{"formula": "Sb2Ga2STe3Se2", "sg": "Cm", "xc": "rev-vdW-DF2", "remark": "doubtful: the cell and its end members may not have kept one structure", "Sb2Ga2SSe5–Sb2Ga2STe5 mixing energy (Cm endmembers as reference) [meV per atom]": 17.80}
{"formula": "Sb2Ga2STe4Se", "sg": "Cm", "xc": "rev-vdW-DF2", "remark": "doubtful: the cell and its end members may not have kept one structure", "Sb2Ga2SSe5–Sb2Ga2STe5 mixing energy (Cm endmembers as reference) [meV per atom]": 6.215}